With PBEsol on rescaled r²SCAN geometries, we obtain for Br bound to the Rh vacancy in RhSi in No. 62 (Br coordination: 6 Si + 1 Rh, vacancy E_f included, Br ref.: HBr with H2 evolved, Rh ref.: pure element) (remark: not checked against measurements) an E_sol (no ZPE) of 5.33 eV and a dissolution energy with r2SCAN zero-point correction of 5.33 eV.